Calculated properties

- nitrogen on the oxygen site with added hydrogen near the interface of a-HfO2 on a-In2O3, 2.3 Å into the a-In2O3 from interface 1: HSE06 (remark: one site in one model; the passivant doesn't stay bonded at the defect; its depth differs with its charge; this method missed its lab check) isotropic N-14 hyperfine coupling constant of the atom with the largest spin density, charge state +5 47.4 MHz
- tetragonal TiAlN2 in I41/amd, I bound to the Al vacancy: PBEsol on rescaled r²SCAN geometries (remark: not checked against measurements; the small cell strains the interstitial, raising its energy; the lone vacancy reconstructs, with one Ti atom moved from its own site to a site of Al) log₁₀(N_vac/N_host) for a trapped I fraction of 0.5 at T = 100 °C -61.9, log₁₀(N_vac/N_host) for a trapped I fraction of 0.5 at T = 400 °C -34.3, log₁₀(N_vac/N_host) for a trapped I fraction of 0.5 at T = 800 °C -21.4
- thermal ALD of tungsten on the (110) surface of W from bis(cyclopentadienyl)tungsten dihydride and then N2O, doses: 10 Pa for 2 s then 100 Pa for 10 s, with 5 s purges: a mean-field microkinetic model on r²SCAN+rVV10//rev-vdW-DF2 (worse than guessing on published processes) (remark: this model missed its lab check; the precursor already loosens a ligand as it lands; the model has no sink for the precursor's carbon, so any that stays limits growth; saturation is unsure, as dense layers rebuild the surface) T_low of the atomic layer deposition window, scanned from 50 to 400 °C 400 °C
- amorphous multicomponent oxide with In, Ga and Zn cations in a mole ratio of 1:3:2, O atom (neighbours Ga at 1.89 Å (which has 4 O), Zn at 1.93 Å (3 O), Ga at 1.96 Å (5 O); 2.99 Å from the defect) at an O vacancy (charge 0; the missing O was bonded to 2 Ga and 1 Zn; nearest metals Ga at 1.5 Å, Ga at 1.6 Å, Zn at 1.9 Å, Ga at 3.5 Å and Zn at 3.5 Å): LAK on r²SCAN geometries (remark: such values missed their lab check; a learned potential made the glass) ¹⁷O NMR quadrupolar coupling parameter C_Q 4.74 MHz, ηQ 0.23
- a single W adatom on Ta(110) with Sb in a quarter of its top layer: PBEsol (remark: not checked against measurements; the adatom is metastable, as it's lower once it enters or rearranges the surface; it may sink or react before it hops; the adatom is partly embedded, or the surface buckles under it; the added element's arrangement is assumed) adatom migration barrier for hopping in the most favorable direction 1.316 eV
- baddeleyite (ZrO2), pair made of a niobium atom occupying a zirconium lattice site and the fluorine interstitial, charge -1, spin 1/2, about C1 symmetry, nucleus: Zr with 7 O at 2.06 to 2.24 Å, 3.42 Å from the atom with the most spin: DD-PBE0 on HSE06 geometries ∫(ρ↑ − ρ↓) dV over the atom's Voronoi cell 0.006 electrons
- wurtzite AlN in P63mc, Ca on Al's site next to Hf on Al's site, charge -1, spin 1/2, about C1 symmetry, nucleus: Al with 4 N at 1.87 to 1.90 Å, 5.33 Å from the atom with the most spin: PBEsol on HSE06 geometries (remark: the isotropic part lacks core polarization) ²⁷Al isotropic hyperfine coupling constant 37.6 MHz, ²⁷Al anisotropic hyperfine constant b (A∥ = a + 2b) 1.03 MHz
- amorphous indium gallium oxide with an atomic In:Ga ratio of 1:5, Ga atom (bonded to 4 O at 1.82 to 1.84 Å), defect-free, melt-quenched sample 6: HSE06 on r²SCAN geometries (remark: such values missed their lab check; a learned potential made the glass) gallium-71 quadrupolar coupling C_Q -10.9 MHz